Simulation summary

Ag2GaBSeS3 in P1 was studied in DFT (PBEsol), where its mean electronic dielectric constant ε∞ equals 8.345 and its static refractive index n(0) averaged over directions equals 2.889.
Within DFT (r2SCAN), B2 Pb1 S2 Se2 in C2, #5 is found to have a mean electronic dielectric constant ε∞ of 7.792 and a static refractive index n(0) averaged over directions of 2.791.
Within AK13, Ag2 K2 Se4 Zr1 in C2/m, #12 (remark: doubtful) is found to have a mean electronic dielectric constant ε∞ of 6.509 and a static refractive index n(0) averaged over directions of 2.551.
Within DFT (PBEsol), O6 Sn1 Ti2 in P-31m, #162 is found to have a mean electronic dielectric constant ε∞ of 6.307 and a static refractive index n(0) averaged over directions of 2.511.
NaH3N3C3O3Cl in R3m, #160 (-2.25% (0001) biaxial strain) was studied in AM05, where its mean electronic dielectric constant ε∞ equals 2.365, its static refractive index n(0) averaged over directions equals 1.538 and its Δn (ne − no) equals -0.250.
Within DFT (PBEsol), Ga1 S3 Sb1 in R3c, #161 (remark: doubtful) is found to have a mean electronic dielectric constant ε∞ of 14.04 and a static refractive index n(0) averaged over directions of 3.747.
Within DFT (PBEsol), Ir1 K1 S2 in P3m1, #156 (remark: doubtful) is found to have a mean electronic dielectric constant ε∞ of 8.875 and a static refractive index n(0) averaged over directions of 2.979.
Within DFT (PBEsol), Cu1 La1 Se3 Sr1 in P2_1/m, #11 (remark: doubtful) is found to have a mean electronic dielectric constant ε∞ of 7.314, a mean phonon thermal conductivity κph at a temperature of 300 K of 1.385 W/m·K, an isotopically pure lattice thermal conductivity κ_pure at 300 K, averaged over x, y and z of 1.393 W/m·K and a static refractive index n(0) averaged over directions of 2.704.
As1 Pd1 Sc1 in F-43m, #216 was studied in DFT (PBEsol) (remark: doubtful), where its mean electronic dielectric constant ε∞ equals 18.91 and its static refractive index n(0) averaged over directions equals 4.348.
Experimentally, O3 Y2 (Ia-3) has an electronic permittivity of 3.64 and a refractive index of 1.92 (average index). Within DFT (PBEsol), O3 Y2 in C2/m, #12 is found to have a mean electronic dielectric constant ε∞ of 4.502 and a static refractive index n(0) averaged over directions of 2.122.
K1 O2 Pd1 Rb1 in C2/m, #12 was studied in r2SCAN+D3(BJ), where its mean electronic dielectric constant ε∞ equals 4.133 and its static refractive index n(0) averaged over directions equals 2.033.
Within DFT (LDA), Al2 Mg1 Se4 in P-42m, #111 is found to have a mean electronic dielectric constant ε∞ of 5.827, a static refractive index n(0) averaged over directions of 2.414 and a Δn (ne − no) of -0.076.
MgCd4ZnTe6 in P3m1 was studied in DFT (PBEsol) (remark: doubtful), where its mean electronic dielectric constant ε∞ equals 8.087, its mean phonon thermal conductivity κph at a temperature of 300 K equals 3.509 W/m·K, its basal-plane (⊥ c) lattice thermal conductivity at T = 300 K equals 3.753 W/m·K, its c-axis κ_lat at 300 K equals 3.022 W/m·K, its isotopically pure lattice thermal conductivity κ_pure at 300 K, averaged over x, y and z equals 3.568 W/m·K and its static refractive index n(0) averaged over directions equals 2.844.
O5 P1 Sb1 in P4/nmm, #129 was studied in DFT (PBEsol), where its mean electronic dielectric constant ε∞ equals 3.702, its static refractive index n(0) averaged over directions equals 1.924 and its Δn (ne − no) equals -0.023.
Bi4 Ca1 K2 Rb2 Sr3 in Fmm2, #42 (fixed Rb2K2Sr3CaSb4 cell) was studied in DFT (PBEsol) (remark: doubtful), where its mean electronic dielectric constant ε∞ equals 7.096 and its static refractive index n(0) averaged over directions equals 2.664.
F5 Na1 O1 Rb2 Zr1 in I4mm, #107 was studied in DFT (PBEsol), where its mean electronic dielectric constant ε∞ equals 2.350, its static refractive index n(0) averaged over directions equals 1.533, its Δn (ne − no) equals 0.046 and its lowest zone-center optical phonon frequency (negative if imaginary) equals -29.05 1/cm.